Compound; Symmetry; System; Theory; Remark; Result; experimental value
Ag6TeO8; R-3, No. 148; neutral oxygen monovacancy (next to 1 O), 30 atoms per supercell; DFT-PBEsol; -; density of states within about 0.4 eV of the Fermi energy 0.439 states/eV per atom; -
NaCl-type DySe; -; -; DFT-PBEsol; -; net spin moment 2.22 μ_B/atom; -
Cs2GeI4; I4/mmm; neutral I-on-Ge antisite, 35-atom cell; DFT (r2SCAN); doubtful: the moment doesn't fit the electron count, so bands are partly filled on this k-mesh; "total magnetization of the cell 1.5 μ_B; max. atomic spin moment m_s 0.560 μ_B"; -
Cd3Zn2Se4Te; Cm, No. 8; neutral cadmium monovacancy (site 3 of 3), 30 atoms per supercell; DFT (r2SCAN); doubtful; calculated largest eigenvalue gap in the neighborhood of the Fermi level 0.538 eV; -
Nb3B4(100) surface; Immm, No. 71; film thickness 7.8 Å; DFT-PBEsol; -; work function φ 4.08 eV; Nb3B4 (Immm): work function 3.89 eV (298 K)
Pd6AuZn2; -; (010) film, ~11 Å thick ({001} of the parent tetragonal lattice), outermost Pd replaced by Ni; DFT (r2SCAN); doubtful; work function φ 4.41 eV; -
Ag2Cr3TaS8; P2/m, No. 10; -; DFT (r2SCAN); not the ground state; "unit-cell edge length a 6.021 Å; b 6.964 Å; cell length c 6.435 Å"; -
ferroelectric orthorhombic HfO2(110) surface; -; film thickness 3.6 Å; DFT-PBEsol; -; electron affinity (EA) 2.21 eV; HfO2 (phase not stated): electron affinity 2.5 eV
SnSb3Te6; Cm, No. 8; -; r2SCAN+SOC; doubtful: it includes the strain energy of another functional's geometry; formation enthalpy -0.14 eV/atom; -
Au2Cu2SnBi(100) surface; I4mm, No. 107; film thickness 4.2 Å; MACE-MPA-0 (machine-learned potential); -; surface energy 0.57 J/m2; -
Li2SrSe2; P-3m1, No. 164; -; hybrid DFT (HSE06); -; V/N 23.1 Å³ per atom; -
Au5AgGa; P4/mmm; neutral Ga-on-Ag antisite, 28-atom cell, from the pure elements; PET-OMat-S (machine-learned potential); -; formation energy -0.04 eV; -
Ni2CuIn; I-4m2; -; PET-OMat-S (machine-learned potential); -; lowest zone-centre optic mode frequency (negative when imaginary) 127.8 1/cm; -
ZrBi; P213; neutral N interstitial, 32-atom cell; DFT (r2SCAN); -; largest displacement magnitude among host-lattice atoms 0.236 Å; -
BaBi2O6; P-31m, No. 162; -; MACE-MPA-0 (machine-learned potential); -; bulk elastic modulus 61 GPa; -
WSeTe; Pmmn, No. 59; sheet, thickness 1 layer; rVV10; -; electron affinity (EA) 3.79 eV; -